With optB88-vdW//rev-vdW-DF2, we obtain for the elementary step CCHCH2CCCHCHC* + * → CCHCH2CC* + CHCHC* on Ru(0001) (remark: not checked against measurements) a ΔE_rxn (species adsorbed separately) of 0.21 eV.

With transition-state theory with Eckart tunneling on PW6B95-D3(BJ)//ωB97X-D3(BJ), we obtain for the homogeneous gas-phase protolytic reaction between PtCl2(CO)2 and HCOOH producing Pt(HCOO)Cl(CO)2 and HCl (remark: the same calculation in ωB97M-V missed its lab check on rates) a log10 k at 100 °C (high-pressure limit, k in cm³ molecule⁻¹ s⁻¹) of -21.6, a log10 k at 200 °C (high-pressure limit, k in cm³ molecule⁻¹ s⁻¹) of -20.2, a log10 k at 300 °C (high-pressure limit, k in cm³ molecule⁻¹ s⁻¹) of -19.3 and a log10 k at 400 °C (high-pressure limit, k in cm³ molecule⁻¹ s⁻¹) of -18.6.

Calculations on the SiF adlayer on the Si-terminated C49-TiSi2(021) surface (a < c < b) (1.36 nm² cell) with r²SCAN+rVV10//rev-vdW-DF2 (remark: not checked against measurements; the surface itself rearranges) yield an E_f/adsorbate (mean) at 5.9 per nm², gas references HF, SiH4 and H2 of -1.51 eV, an E_f/adsorbate (mean) at 7.4 per nm², gas references HF, SiH4 and H2 of -1.47 eV and an E_f/adsorbate (mean) at 9.6 per nm², gas references HF, SiH4 and H2 of -1.40 eV.

Calculations on the elementary step CH3CHCH* + * → CH2CHCH* + H* on CoSi2(111) with Si termination with RPBE//rev-vdW-DF2 yield a forward activation barrier from the adsorbed reactant of 1.29 eV.

With ωB97M-V//PBE0-D3(BJ), we obtain for the gas-phase reaction AlH2(EtCp) → AlH2(CH3) + cyclo[C(CH2)CHCHCHCH] (remark: this method missed its lab check on main-group barriers; a bond opens before this saddle, over an unknown barrier) a ΔH‡(298 K), single step of 213.7 kJ/mol.

With DFT-r2SCAN, we obtain for a Si dangling bond (backed by three Si, a centre of the Pb family) near the interface of SiO2 on Si0.75Ge0.25(110) strained to Si (0.7 Å into the Si0.75Ge0.25 from interface 2, total charge +1, reaction: Si-H + H on an anion → bare Si + H2) (remark: one path at one site in one model; the H2 is bound to the site; the same calculation in HSE06 missed its lab check) a forward reaction barrier of 0.45 eV, a reverse energy barrier of 0.12 eV and a reaction energy of 0.33 eV.

With r²SCAN on PBEsol geometries, we obtain for Al randomly substituted for Rh in metallic rhodium (No. 225) (5.8 per 100 lattice sites) an electronic density of states at the Fermi energy, N(E_F) of 1.1 states/(eV atom).

With scalar-relativistic r²SCAN, we obtain for an isolated system of one neutral argon atom and one neutral lead atom (lowest electronic state found, classical scattering by the repulsive part of the potential, Pb striking Ar at rest, by laboratory energy) (remark: not checked against measurements) a −(1/N)(dE/dx)_n at E = 619 eV of 826 eV Å², a −(1/N)(dE/dx)_n at E = 1856 eV of 1480 eV Å², a −(1/N)(dE/dx)_n at E = 6187 eV of 2630 eV Å² and a −(1/N)(dE/dx)_n at E = 18560 eV of 4030 eV Å².

With HSE06 on r²SCAN+rVV10 geometries, we obtain for wurtzite GaN with Mg on 4.17% of the cation sites and Zr on 4.17% of the cation sites (stress-free, one quasi-random Ga44Mg2Zr2N48 cell, uniform polarization reversal through the layered hexagonal structure) (remark: not checked against measurements) a ferroelectric switching barrier of 415.7 meV per formula unit.

With r²SCAN ΔSCF on r²SCAN+rVV10 geometries, we obtain for a surface Si atom (bonded to 3 Si, and to Sn of the adsorbate; level with the adsorbate-free surface's top heavy atom) beside the adsorbed product of the step Si-H* + Sn(NMe2)4 → Si-Sn(NMe2)3* + HNMe2 on Si(100)-(2×1), with one H on each dimer atom (coverage 0.85 per nm²) (remark: its lab check passed, but had no case like this; the product may have lower forms) a BE(Si 2p3/2) relative to E_vac of the surface prior to adsorption (single-line experimental calibration) of 103.99 eV, a XPS chemical shift of Si 2p3/2 from the substrate component of 0.14 eV, a Si 2p3/2 CLS in the initial-state approximation, relative to the substrate peak of 0.14 eV and a ΔBE_final(Si 2p3/2) vs. substrate peak of 0.00 eV.

With DFT (LDA), we obtain for Hf-doped wurtzite AlN with Hf on 6.25% of cation sites and charge-compensating vacancies on 2.08% of cation sites (stress-free, one quasi-random Al44Hf3N48 cell, uniform polarization reversal through the layered hexagonal structure) (remark: not checked against measurements) a ferroelectric switching barrier of 143.5 meV per formula unit, an energy of the polarization-reversed state with respect to the starting state, for a fixed dopant arrangement of 2.4 meV per formula unit and a P_s = ΔP/2 along the c axis of 129.0 μC/cm².

Calculations on silicon-site manganese in 4H-carborundum (4H polytype, charge +1, spin 1, on the hexagonal site of Si, about C3v symmetry) with DFT-HSE06 (remark: may be spin-contaminated) yield a total spin population on the C atoms of -0.86 electrons, a total spin population on the Mn atoms of 2.76 electrons and a total spin population on the Si atoms of 0.11 electrons.

With transition-state theory on r²SCAN-D4//PBE0-D3(BJ), we obtain for the gas-phase reaction Hf(OEt)4 + H2S → Hf(OEt)3(SH) + EtOH (remark: not checked against measurements; the saddle lies below the separated products; the barrier from the reactants' complex may be much higher) a base-10 logarithm of the per-molecule reaction rate in s⁻¹ at 200 °C and p(co-reactant) = 100 Pa of 1.1, a base-10 logarithm of the per-molecule reaction rate in s⁻¹ at 300 °C and p(co-reactant) = 100 Pa of 1.1 and a base-10 logarithm of the per-molecule reaction rate in s⁻¹ at 400 °C and p(co-reactant) = 100 Pa of 1.1.

With ωB97M-V//PBE0-D3(BJ), we obtain for the gas-phase reaction ScCp2(NiPr2) → ScCp2 + NiPr2 (remark: not checked against measurements) a bond dissociation enthalpy at 298 K of 296.9 kJ/mol, a Gibbs free energy change of the reaction at 298 K and 1 bar of 229 kJ/mol, a Gibbs free energy change of the reaction at 500 K and 1 bar of 183 kJ/mol and a Gibbs free energy change of the reaction at 700 K and 1 bar of 138 kJ/mol.

Calculations on an H atom (neighbours Ga at 1.56 Å (which has 3 O); nearest O at 2.76 and 2.77 Å) at an O vacancy holding two H (charge +2; as one H on metal and a hydroxyl; the missing O was bonded to 3 Ga; nearest metals Ga at 1.8 Å, Ga at 2.4 Å, Ga at 2.8 Å, Ga at 2.9 Å and Ga at 3.1 Å) in In-Ga-Zn oxide (amorphous, 1:4:1 metal atomic ratio) with HSE06 on r²SCAN geometries (remark: such values missed their lab check, which had only other elements; a learned potential made the glass) yield a NQCC C_Q for ²H of 0.077 MHz and a η (EFG) of 0.06.

Calculations on the a fault with a vector of about [0.32 -0.5 0.18], which began as the Al-rich antiphase boundary on (1 0 1) with displacement vector 1/2[1 -1 0] in L12 Al3Sc with DFT-PBEsol (remark: not checked against measurements; it slid to another displacement vector as it relaxed) yield a specific energy of the antiphase boundary, referenced to an elemental aluminum reservoir of 0.425 J m-2.

With DFT-PBEsol, we obtain for wurtzite AlN alloyed with Ca and Ta at 33.3% and 16.7% of the cation sites, respectively (stress-free, one quasi-random Al24Ca16Ta8N48 cell, single domain) (remark: not checked against measurements; functionals disagree widely) a piezoelectric modulus e33 of 2.27 C m⁻².

With HISS, we obtain for a stack of pseudomorphic Al0.5Ga0.5N on GaN(0001) (interface 1, the Ga face, (0001), of GaN against Al0.5Ga0.5N) (remark: the alloy is an ordered stand-in; not checked against measurements) a conduction band offset (CBM of Al0.5Ga0.5N less that of GaN) of 0.61 eV.

With ωB97X-D3(BJ), we obtain for gaseous Mn(O2CH) (name: (formato)manganese) a Mn Hirshfeld charge of 0.35 e, a Hirshfeld charge on the formato ligand of -0.35 e, a Hirshfeld spin density on Mn of 5.80 and a Hirshfeld spin population on the formato ligand of 0.20.

With a collision-limit estimate on PBE0-D3(BJ), we obtain for the gas-phase reaction [V(SH)4]2 → 2 V(SH)4 (remark: not checked against measurements; a ground state's spin is unsure) an upper bound on log10(k∞/s⁻¹) at 200 °C of 9.8, an upper bound on log10(k∞/s⁻¹) at 300 °C of 11.6 and an upper bound on log10(k∞/s⁻¹) at 400 °C of 12.9.

Calculations on an N atom (bonded to 2 C and Si, and to Al of the surface) of intact adsorbed SiH(NMe2)3 on amorphous Al2O3 with 7.2 F per nm² (coverage 0.90 per nm²) with r²SCAN+rVV10 (remark: one small patch, and a learned potential made the glass; the surface is metastable, as it has a lower form) yield a N-C bond distance of 1.50 Å, a N-Si bond distance of 1.84 Å, an adsorbate–surface N–Al bond length of 2.02 Å and a height h above the top non-H atom of the adsorbate-free slab of 0.4 Å.

With DFT-r2SCAN, we obtain for an O atom (of a hydroxyl; neighbours Zn at 1.91 Å (which has 4 O), Zn at 1.97 Å (3 O); H at 1.002 Å; 1.0 Å from the defect) at interstitial H (charge -1; as a hydroxyl; nearest metals Zn at 2.4 Å, Zn at 2.5 Å, Zn at 2.7 Å, In at 3.2 Å and Ga at 3.3 Å) in reduced-density amorphous InGaZnO4 (ρ = 5.53 g cm⁻³) (remark: not checked against measurements; a learned potential made the glass; it may ionize in a larger cell; metals trap two of the electrons, and in HSE06 such forms are almost never as stable as charge +1; includes a lasting rearrangement of the glass; without the cell's charged background, about 0.2 eV higher per unit of positive charge; with the core hole its sign may differ) an initial-state O 1s core-level binding energy shift relative to the O average in the defect-free film of 0.10 eV and an initial-state O 1s core-level shift (CLS) from the same atom's binding energy in the pristine structure of 0.41 eV.

Calculations on the gas-phase dissociative electron attachment e⁻ + ZnMe(OPh) → Zn(OPh) + CH3⁻ with PBE0-D3(BJ)//ωB97X-D3(BJ) (remark: not checked against measurements) yield a thermochemical threshold at 0 K of 3.22 eV.

Calculations on interstitial Mn in zinc-blende SiGe (F-43m) (an ordered alloy, net spin 4 μB at charge +1 and 3 μB at charge 0) with HISS (remark: the spin is unsure; one charge would lose its carrier to a band; this method missed its lab check) yield an E(+/0) - E_VBM of 1.36 eV and an E_CBM - E(+/0) of -0.01 eV.

Calculations on the reaction N-H* + SiHCl3 → N-SiHCl2* + HCl on a-Si3N4 surface bearing 4.3 NH2 groups and 4.3 NH groups per nm² (1.16 nm² cell, gas at 10 Pa) with transition-state theory on rev-vdW-DF2//r²SCAN+rVV10 (remark: this method missed its lab check on sticking probabilities; its edge-sharing tetrahedra may be unusually reactive; one patch of a glass that a learned potential made; the slab has a lower form) yield a log10 of the probability of reaction per gas-surface collision at 250 °C of -2.3.

Calculations on the step along [011] on the Al-terminated (100) surface of ruthenium monoaluminide (No. 221) (unreconstructed, one layer high, from the vicinal (2 -1 1) surface with terraces 4.2 Å wide, lowest-energy edge termination in PBEsol at midway chemical potentials, whose least coordinated atom is Al with 6 neighbours, stoichiometric) with LDA on rescaled PBEsol geometries (remark: the same calculation in r2SCAN+rVV10 missed its lab check) yield an E_step per period along the step of 1356 meV and a step line energy of 323.7 meV/Å.

Calculations on H randomly substituted for C in titanium monocarbide (No. 225) (12.0 per 100 lattice sites, or 24% of the C sites, atoms at rest, averaged over directions) with PBEsol + Kubo-Greenwood (remark: not checked against measurements) yield a residual (zero-temperature) resistivity of 202 μΩ-cm and a residual electrical resistivity normalized by defect concentration of 17 μΩ cm per % of sites.

With HSE06 on r²SCAN+rVV10 geometries, we obtain for the antipolar Pbca phase of Hf0.5Zr0.5O2 with 12.5% of the cations replaced by Gd, another 6.25% by Si and 3.12% of the O atoms removed for charge compensation (stress-free, one quasi-random Hf13Zr13Gd4Si2O62 cell) (remark: not checked against measurements; a more distorted form of the stress-free polar phase is lower) an E − E_Pca2_1 of 18.3 meV per formula unit.

With DFT-HSE06, we obtain for interstitial H in the SiO2/Si(110) interface region (7.5 Å into the Si from interface 2, bonded to 2 Si at charge +1, bonded to 1 Si at charge -1) (remark: one site in one model; a metastable level; this method missed its lab check; includes rebonding) a vertical charge transition level above the Si VBM (charge -1 → 0) of 0.31 eV, an E_rel (q: -1 → 0, after the vertical transition) of 0.30 eV and a mass-weighted displacement ΔQ between charge states 0 and -1 of 5.6 amu^½ Å.

Calculations on Sn-alloyed polar Pca2₁ ZrO2 with Sn on 3.12% of cation sites (stress-free, one quasi-random Zr31SnO64 cell, uniform polarization reversal with oxygen crossing the cation planes, through Pbcm) with HSE06 on r²SCAN+rVV10 geometries (remark: not checked against measurements) yield a ferroelectric switching barrier of 164.1 meV per formula unit.

With LAK on r²SCAN geometries, we obtain for an H atom (neighbours Ga at 1.71 Å (which has 3 O), In at 1.96 Å (5 O); nearest O at 2.74 and 2.80 Å) at an O vacancy holding one H (charge +1; as H on metal; the missing O was bonded to 3 In and 1 Ga; nearest metals In at 2.0 Å, Ga at 2.0 Å, In at 2.7 Å, In at 3.3 Å and Ga at 3.6 Å) in In-Ga-Zn oxide (amorphous, 2:1:1 metal atomic ratio) (remark: such values missed their lab check, which had only other elements; a learned potential made the glass) a NQCC C_Q for ²H of 0.053 MHz and a η (EFG) of 0.43.

With RPBE//r²SCAN+rVV10, we obtain for the etch step (*O)2TiF2 + HF(g) + H2O(g) → (*O)TiF3 + *OH + H2O(g) (HF breaking the Ti-O back bond, with H2O as the proton's relay; once the site has reacted with 1 HF; Ti in place of the reacting Si atom; the site also has a dative bond to *OH) on (101) surface of α-cristobalite SiO2 with a single-silanol density of 4.9 nm⁻² (1.63 nm² cell) (remark: not checked against measurements) a co-adsorption energy of the two reactant molecules (negative if bound) of -0.47 eV, a reaction energy ΔE_r (free reactants → free products) of -0.12 eV, an energy of the adsorbed products relative to the separated reactants of -0.35 eV and an E_des of the gaseous product of 0.23 eV.